Relaxed structures from a DFT study of P on Ga's site at the As core of the 30° Shockley partial in GaAs (F-43m)

They can include metastable forms and reference structures, such as a clean host or a free molecule. Learned potentials proposed many of the starting structures, and made any amorphous part.

The defect in the dipole's cell (As288Ga287P, charge +1, net moment 1 μB), relaxed in r2SCAN:
576
Lattice="21.4436 -19.6645 0.9696 20.3312 19.6645 -0.8532 0 0 16.0337" pbc="T T T"
As 12.495 9.404 -0.361
Ga 28.739 10.229 -0.274
As 17.193 6.126 -0.183
Ga 26.466 6.948 -0.202
As 19.486 9.392 -0.161
As 26.433 9.411 -0.201
Ga 14.829 10.215 -0.232
Ga 21.801 10.206 -0.153
As 14.854 12.676 -0.204
As 21.92 2.857 -0.072
Ga 17.259 3.673 -0.119
Ga 24.226 3.676 -0.097
As 24.159 6.132 -0.149
Ga 19.515 6.938 -0.15
As 21.799 12.661 -0.116
Ga 17.184 13.489 -0.129
Ga 24.103 13.482 -0.14
As 24.125 15.933 -0.066
Ga 15.213 0.394 0.047
Ga 22.035 0.404 0.043
As 17.248 15.945 -0.043
Ga 19.577 16.781 -0.015
As 12.961 -0.499 0.136
Ga 26.866 -2.857 0.235
Ga 13.022 -2.97 0.272
As 31.644 -3.585 0.395
P 10.674 -6.331 0.496
Ga 31.625 -6.067 0.495
As 10.729 -3.985 0.503
As 8.34 -6.966 0.687
Ga 6.08 -2.893 0.733
Ga 33.999 -2.805 0.862
As 6.14 -0.427 0.865
Ga 3.899 0.447 0.971
As 41.223 -0.421 1.102
Ga 38.933 0.414 1.161
As 4.221 2.886 1.204
As 34.162 -0.362 1.279
Ga 6.587 3.673 1.266
As 6.641 6.133 1.367
Ga 34.489 3.752 1.503
As 34.527 6.198 1.53
Ga 8.984 6.925 1.555
Ga 11.33 10.253 1.617
As 11.427 2.788 1.681
As 32.19 3.001 1.675
As 13.688 6.122 1.72
Ga 29.907 6.988 1.675
As 29.882 9.435 1.708
As 9.597 -0.677 1.765
Ga 13.742 3.665 1.797
As 27.621 6.137 1.794
Ga 16.017 6.942 1.806
As 15.999 9.399 1.786
As 22.956 9.387 1.848
Ga 18.324 10.212 1.841
Ga 25.262 10.197 1.817
As 18.435 2.857 1.91
As 25.385 2.857 1.911
Ga 20.749 3.671 1.92
Ga 27.681 3.678 1.851
As 20.68 6.123 1.863
Ga 22.992 6.934 1.856
As 25.218 12.648 1.861
As 18.336 12.669 1.878
Ga 20.653 13.489 1.9
As 23.224 -0.418 2.046
As 30.045 -0.406 1.955
Ga 25.525 0.403 2.008
As 20.703 15.945 1.983
Ga 23.014 16.78 1.969
As 16.282 -0.412 2.111
Ga 11.771 0.374 2.072
Ga 18.584 0.411 2.066
As 18.73 -16.786 2.207
Ga 21.041 -15.955 2.174
As 21.108 -13.5 2.247
As 21.05 -3.683 2.185
Ga 16.428 -2.858 2.208
Ga 23.363 -2.869 2.189
Ga 16.502 -12.669 2.305
Ga 23.427 -12.683 2.258
As 16.508 -10.217 2.326
As 23.453 -10.227 2.284
Ga 18.818 -9.404 2.282
Ga 25.778 -9.415 2.329
As 18.796 -6.951 2.264
As 25.772 -6.958 2.302
Ga 14.166 -6.133 2.3
Ga 21.11 -6.135 2.251
As 14.125 -3.694 2.312
As 28.055 -3.679 2.283
Ga 30.376 -2.82 2.321
Ga 11.854 -9.441 2.431
Ga 28.097 -6.135 2.376
Ga 32.171 0.658 2.376
As 30.452 -10.263 2.482
As 11.813 -6.948 2.487
As 32.794 -6.935 2.535
Ga 9.518 -3.05 2.457
Ga 7.159 -6.171 2.709
As 7.208 -3.743 2.701
Ga 35.135 -6.149 2.758
As 35.19 -3.691 2.844
Ga 7.498 0.393 2.755
Ga 37.544 -2.887 2.94
As 2.831 -0.422 2.981
Ga 0.545 0.424 3.039
As 37.789 -0.433 3.148
Ga 35.506 0.37 3.244
As 7.803 2.811 3.259
As 35.616 2.862 3.457
Ga 33.372 7.007 3.546
Ga 10.174 3.579 3.607
As 10.166 6.064 3.591
As 12.495 9.403 3.649
Ga 31.084 3.848 3.69
As 31.049 6.267 3.683
Ga 12.494 6.928 3.698
Ga 28.725 10.22 3.736
As 14.93 2.854 3.845
As 28.843 2.863 3.842
As 17.191 6.125 3.827
Ga 26.462 6.944 3.805
As 19.487 9.393 3.847
As 26.425 9.398 3.807
Ga 14.827 10.22 3.777
As 14.846 12.683 3.808
As 21.919 2.853 3.934
Ga 17.258 3.673 3.894
Ga 24.222 3.669 3.91
As 24.158 6.124 3.857
Ga 19.513 6.938 3.86
Ga 21.802 10.209 3.858
As 21.798 12.666 3.898
Ga 17.176 13.491 3.886
Ga 24.101 13.492 3.887
As 24.163 15.95 3.946
Ga 22.066 0.403 4.041
Ga 28.916 0.381 3.98
As 17.23 15.946 3.978
Ga 19.556 16.778 4.001
As 19.77 -0.417 4.061
As 26.631 -0.421 4.056
Ga 15.065 0.414 4.087
As 22.184 -16.78 4.172
Ga 17.578 -15.962 4.228
Ga 24.512 -15.95 4.183
As 17.58 -3.688 4.211
As 24.536 -3.692 4.217
Ga 19.886 -2.867 4.179
As 12.737 -0.431 4.201
As 17.641 -13.502 4.293
As 24.585 -13.497 4.265
Ga 19.951 -12.682 4.259
Ga 26.919 -12.689 4.328
As 19.968 -10.225 4.284
As 26.954 -10.227 4.347
Ga 15.35 -9.411 4.336
Ga 22.286 -9.41 4.284
As 15.3 -6.963 4.308
As 22.27 -6.955 4.264
Ga 17.62 -6.138 4.256
Ga 24.592 -6.145 4.291
Ga 12.945 -2.873 4.307
Ga 26.854 -2.866 4.252
As 13.038 -10.208 4.416
As 29.302 -6.935 4.406
As 31.661 -3.583 4.399
Ga 29.288 -9.409 4.458
Ga 10.621 -6.106 4.527
Ga 31.632 -6.066 4.5
As 10.637 -3.645 4.529
As 8.358 -6.994 4.643
Ga 6.141 -2.884 4.759
As 6.408 -0.431 4.832
Ga 34.04 -2.843 4.855
Ga 4.08 0.424 4.945
Ga 32.257 0.653 4.86
As 41.151 -0.422 5.132
Ga 38.863 0.417 5.204
As 4.247 2.877 5.202
As 34.38 -0.428 5.274
Ga 6.598 3.673 5.259
As 6.65 6.134 5.362
Ga 34.508 3.763 5.477
As 34.53 6.209 5.531
As 32.229 2.98 5.639
Ga 8.989 6.927 5.555
Ga 11.33 10.256 5.624
As 11.388 2.788 5.715
As 13.679 6.114 5.734
Ga 29.9 7.003 5.714
As 29.886 9.443 5.723
Ga 13.728 3.653 5.816
Ga 27.671 3.681 5.83
As 27.616 6.138 5.802
Ga 16.011 6.937 5.815
As 15.997 9.395 5.792
Ga 18.323 10.209 5.849
Ga 25.262 10.197 5.825
As 30.246 -0.349 5.948
As 18.442 2.858 5.916
As 25.376 2.855 5.92
Ga 20.753 3.671 5.927
As 20.682 6.123 5.87
Ga 22.994 6.934 5.861
As 22.956 9.386 5.856
As 25.243 12.647 5.868
As 18.335 12.665 5.886
Ga 20.65 13.489 5.911
Ga 18.601 0.411 6.039
Ga 25.486 0.401 6.047
As 20.708 15.945 5.983
Ga 23.019 16.787 5.966
As 16.308 -0.418 6.058
As 23.196 -0.423 6.073
As 18.715 -16.784 6.219
Ga 21.031 -15.953 6.185
As 21.043 -3.686 6.199
Ga 16.418 -2.867 6.204
Ga 23.357 -2.873 6.2
As 21.103 -13.498 6.256
Ga 16.503 -12.663 6.31
Ga 23.423 -12.675 6.267
As 16.502 -10.212 6.334
As 23.454 -10.22 6.291
Ga 18.813 -9.402 6.291
Ga 25.781 -9.408 6.338
As 18.779 -6.95 6.266
As 25.782 -6.949 6.308
Ga 14.16 -6.155 6.328
Ga 21.098 -6.138 6.256
As 14.123 -3.706 6.282
As 28.079 -3.659 6.287
Ga 30.404 -2.783 6.319
Ga 11.627 0.392 6.275
Ga 11.869 -9.444 6.437
As 11.865 -7.002 6.423
Ga 28.11 -6.121 6.381
As 30.454 -10.262 6.488
As 32.791 -6.933 6.546
Ga 7.207 -6.207 6.673
As 7.215 -3.769 6.734
Ga 9.506 -2.992 6.651
Ga 35.13 -6.145 6.779
As 35.174 -3.686 6.88
As 2.867 -0.413 6.922
Ga 37.523 -2.874 6.961
Ga 0.576 0.425 6.996
Ga 7.345 0.444 6.958
As 37.704 -0.413 7.204
As 9.513 -0.601 7.262
Ga 35.409 0.451 7.333
As 7.758 2.859 7.291
As 35.597 2.912 7.475
Ga 10.149 3.608 7.631
As 10.157 6.084 7.605
Ga 33.371 6.996 7.562
Ga 31.086 3.73 7.676
As 31.07 6.184 7.68
Ga 12.491 6.936 7.708
As 12.496 9.408 7.657
Ga 28.717 10.224 7.74
As 28.815 2.886 7.841
As 17.198 6.135 7.834
Ga 26.456 6.935 7.815
As 26.424 9.388 7.814
Ga 14.83 10.217 7.786
As 14.854 12.678 7.815
Ga 29.003 0.441 7.913
As 14.952 2.855 7.852
As 21.916 2.852 7.945
Ga 17.266 3.685 7.899
Ga 24.221 3.669 7.92
As 24.151 6.122 7.867
Ga 19.518 6.943 7.868
As 19.488 9.396 7.857
Ga 21.803 10.209 7.866
As 21.801 12.663 7.906
Ga 17.184 13.491 7.892
Ga 24.107 13.482 7.885
As 26.703 -0.409 8.032
As 17.247 15.947 7.975
As 24.13 15.935 7.953
Ga 19.575 16.782 8.005
As 19.729 -0.414 8.078
Ga 15.22 0.419 8.067
Ga 22.032 0.4 8.06
As 22.191 -16.78 8.171
Ga 17.578 -15.956 8.243
Ga 24.518 -15.951 8.182
As 17.567 -3.683 8.22
As 24.546 -3.685 8.221
Ga 19.874 -2.864 8.189
As 12.974 -0.453 8.156
As 17.638 -13.498 8.302
As 24.588 -13.497 8.265
Ga 19.95 -12.68 8.268
Ga 26.924 -12.696 8.33
As 19.971 -10.224 8.289
Ga 15.34 -9.41 8.349
Ga 22.288 -9.407 8.291
As 15.316 -6.957 8.328
As 22.277 -6.953 8.263
Ga 17.626 -6.136 8.273
Ga 24.599 -6.139 8.293
Ga 12.989 -2.91 8.3
Ga 26.866 -2.858 8.251
As 13.03 -10.217 8.437
As 26.955 -10.232 8.353
As 29.297 -6.937 8.416
As 31.644 -3.584 8.412
Ga 29.287 -9.412 8.465
Ga 10.724 -6.3 8.476
Ga 31.625 -6.066 8.512
As 10.759 -3.891 8.498
As 8.39 -7.006 8.634
Ga 6.089 -2.892 8.752
Ga 33.999 -2.803 8.879
As 6.136 -0.421 8.886
Ga 3.897 0.449 8.991
As 41.222 -0.42 9.121
Ga 38.932 0.416 9.179
As 4.218 2.889 9.221
As 34.163 -0.359 9.296
Ga 6.578 3.692 9.285
As 6.638 6.147 9.385
Ga 34.489 3.753 9.521
As 34.527 6.198 9.549
Ga 8.983 6.93 9.574
Ga 11.33 10.255 9.635
As 11.431 2.812 9.699
As 32.19 3.003 9.694
As 13.692 6.133 9.738
Ga 29.908 6.996 9.691
As 29.893 9.438 9.715
As 9.583 -0.612 9.785
Ga 13.748 3.679 9.813
As 27.623 6.136 9.809
Ga 16.021 6.948 9.823
As 16.002 9.404 9.803
Ga 25.269 10.203 9.827
As 18.438 2.86 9.926
As 25.385 2.857 9.928
Ga 20.751 3.673 9.937
Ga 27.682 3.678 9.868
As 20.682 6.125 9.88
Ga 22.994 6.937 9.872
As 22.962 9.39 9.865
Ga 18.327 10.216 9.859
As 18.34 12.672 9.898
As 25.265 12.655 9.866
Ga 20.659 13.49 9.922
As 30.045 -0.405 9.972
Ga 25.525 0.403 10.025
As 20.704 15.946 10.001
Ga 23.017 16.779 9.983
As 16.285 -0.412 10.124
As 23.225 -0.418 10.062
Ga 11.77 0.402 10.088
Ga 18.584 0.413 10.082
As 18.728 -16.784 10.223
Ga 21.04 -15.954 10.191
As 21.051 -3.683 10.2
Ga 16.42 -2.863 10.225
Ga 23.364 -2.869 10.204
As 21.106 -13.499 10.263
Ga 16.501 -12.669 10.321
Ga 23.427 -12.682 10.275
As 16.508 -10.219 10.337
As 23.451 -10.226 10.3
Ga 18.819 -9.404 10.296
Ga 25.778 -9.415 10.346
As 18.81 -6.952 10.265
As 25.77 -6.958 10.317
Ga 14.167 -6.154 10.345
Ga 21.118 -6.135 10.259
As 14.126 -3.702 10.311
As 28.055 -3.678 10.3
Ga 30.375 -2.819 10.338
Ga 28.096 -6.135 10.392
Ga 9.549 -2.998 10.422
Ga 32.171 0.66 10.394
As 30.451 -10.259 10.5
Ga 11.877 -9.442 10.474
As 11.874 -7 10.49
As 32.794 -6.934 10.553
Ga 7.233 -6.195 10.652
As 7.249 -3.753 10.695
Ga 35.134 -6.147 10.776
Ga 7.492 0.421 10.768
As 35.189 -3.689 10.861
Ga 37.543 -2.886 10.958
As 2.831 -0.422 11
Ga 0.545 0.424 11.057
As 37.789 -0.432 11.165
Ga 35.506 0.37 11.261
As 7.795 2.83 11.276
As 35.616 2.862 11.475
Ga 10.17 3.584 11.626
As 10.166 6.069 11.612
Ga 33.38 6.998 11.575
Ga 31.084 3.854 11.71
As 31.051 6.273 11.701
Ga 12.494 6.93 11.717
As 12.495 9.404 11.667
Ga 28.736 10.226 11.738
As 17.193 6.128 11.843
Ga 26.467 6.949 11.819
As 26.434 9.402 11.819
Ga 14.827 10.221 11.795
As 14.846 12.684 11.825
As 14.931 2.856 11.861
As 28.843 2.866 11.86
Ga 17.259 3.675 11.91
Ga 24.224 3.673 11.926
As 24.162 6.127 11.874
Ga 19.515 6.941 11.877
As 19.491 9.396 11.865
Ga 21.808 10.212 11.873
As 21.823 12.669 11.913
Ga 17.176 13.491 11.903
Ga 24.137 13.49 11.889
Ga 28.916 0.383 11.997
As 21.922 2.857 11.951
As 17.23 15.947 11.995
As 24.175 15.949 11.955
Ga 19.556 16.779 12.017
As 19.775 -0.413 12.077
As 26.631 -0.42 12.073
Ga 15.068 0.415 12.097
Ga 22.07 0.406 12.057
As 22.183 -16.779 12.189
Ga 17.578 -15.961 12.246
Ga 24.511 -15.949 12.202
As 17.591 -3.687 12.222
As 24.536 -3.691 12.233
Ga 19.893 -2.863 12.195
As 12.743 -0.433 12.206
As 17.641 -13.501 12.31
As 24.584 -13.496 12.283
Ga 19.951 -12.681 12.276
As 19.969 -10.224 12.3
Ga 22.287 -9.408 12.3
As 15.374 -6.968 12.308
As 22.272 -6.954 12.279
Ga 17.67 -6.137 12.269
Ga 24.593 -6.144 12.307
Ga 12.954 -2.876 12.299
Ga 26.854 -2.865 12.269
Ga 26.918 -12.687 12.35
As 13.055 -10.225 12.448
As 26.953 -10.225 12.366
Ga 15.362 -9.415 12.353
As 29.3 -6.934 12.424
As 31.66 -3.582 12.417
Ga 29.287 -9.407 12.476
Ga 10.683 -6.129 12.468
Ga 31.63 -6.066 12.518
As 10.649 -3.661 12.503
As 8.402 -6.989 12.637
Ga 6.156 -2.894 12.736
As 6.415 -0.438 12.837
Ga 34.039 -2.842 12.872
Ga 32.256 0.654 12.878
Ga 4.086 0.421 12.962
As 41.151 -0.422 13.15
Ga 38.863 0.418 13.222
As 4.249 2.875 13.22
As 34.379 -0.428 13.292
Ga 6.599 3.669 13.282
As 6.65 6.131 13.384
Ga 34.511 3.757 13.5
As 34.536 6.201 13.557
Ga 8.988 6.927 13.575
Ga 11.329 10.255 13.642
As 11.385 2.769 13.733
As 32.229 2.981 13.656
Ga 29.908 7.02 13.732
As 29.901 9.469 13.737
Ga 13.723 3.642 13.832
Ga 27.675 3.689 13.847
As 13.677 6.106 13.751
As 27.623 6.15 13.818
Ga 16.009 6.933 13.831
As 15.997 9.392 13.809
Ga 25.269 10.196 13.834
As 18.444 2.861 13.932
As 25.381 2.861 13.937
Ga 20.756 3.674 13.944
As 20.685 6.126 13.887
Ga 22.997 6.936 13.877
As 22.961 9.389 13.873
Ga 18.323 10.208 13.865
As 25.271 12.645 13.889
As 18.34 12.664 13.899
Ga 20.657 13.488 13.919
As 30.246 -0.349 13.966
As 20.712 15.944 13.997
Ga 23.024 16.785 13.974
As 16.314 -0.415 14.07
As 23.199 -0.419 14.09
Ga 18.607 0.415 14.055
Ga 25.489 0.406 14.064
As 18.715 -16.783 14.236
Ga 21.031 -15.953 14.203
As 21.048 -3.683 14.216
Ga 16.439 -2.859 14.216
Ga 23.36 -2.87 14.218
As 21.102 -13.497 14.274
Ga 16.508 -12.665 14.33
Ga 23.422 -12.675 14.286
As 23.453 -10.219 14.309
Ga 18.821 -9.402 14.311
As 18.799 -6.949 14.291
As 25.78 -6.948 14.328
Ga 14.251 -6.147 14.306
Ga 21.111 -6.136 14.279
As 14.147 -3.707 14.274
As 28.079 -3.659 14.304
Ga 30.404 -2.783 14.336
Ga 11.629 0.365 14.281
As 16.511 -10.214 14.354
Ga 25.781 -9.407 14.358
As 11.962 -6.967 14.373
Ga 28.108 -6.121 14.4
As 30.453 -10.262 14.506
Ga 11.888 -9.42 14.452
As 32.79 -6.933 14.563
Ga 9.504 -3.066 14.616
Ga 7.237 -6.197 14.654
As 7.201 -3.77 14.74
Ga 35.129 -6.146 14.795
As 35.174 -3.686 14.897
As 2.87 -0.415 14.937
Ga 37.523 -2.875 14.978
Ga 0.578 0.424 15.012
Ga 7.364 0.406 14.967
As 37.705 -0.415 15.221
As 9.532 -0.677 15.273
As 7.768 2.83 15.304
Ga 35.409 0.448 15.352
As 35.6 2.907 15.496
Ga 10.151 3.597 15.648
As 10.157 6.076 15.621
Ga 33.372 6.997 15.579
Ga 31.087 3.73 15.692
As 31.071 6.188 15.696
Ga 12.49 6.931 15.725
Ga 29.004 0.442 15.93
As 14.942 2.835 15.868
As 28.816 2.889 15.857
As 26.704 -0.408 16.049
As 19.732 -0.411 16.095
As 22.192 -16.781 16.188
Ga 24.52 -15.953 16.199
As 17.573 -3.68 16.237
As 24.546 -3.683 16.24
Ga 19.88 -2.861 16.206
Ga 17.579 -15.957 16.262
As 17.641 -13.499 16.322
As 24.589 -13.499 16.283
Ga 19.952 -12.68 16.287
As 19.973 -10.224 16.31
Ga 22.29 -9.407 16.311
As 15.331 -6.957 16.341
As 22.278 -6.952 16.29
Ga 17.641 -6.132 16.296
Ga 24.599 -6.138 16.315
Ga 26.924 -12.699 16.35
As 26.955 -10.234 16.372
Ga 15.351 -9.411 16.367
As 29.297 -6.938 16.433
As 13.035 -10.207 16.45
Ga 29.286 -9.412 16.483
